Computed values

| Formula | Symmetry | Case | Theory | Remark | Result |
|---|---|---|---|---|---|
| tetragonal Pt2LaSi2 | P4/nmm | (111) surface plane | r²SCAN | - | specific surface energy 1.33 J/m^2 |
| tetragonal Pd6MnTa | P4/mmm | - | r²SCAN | the magnetic order is undecided | magnetization M 0.58 μB/atom |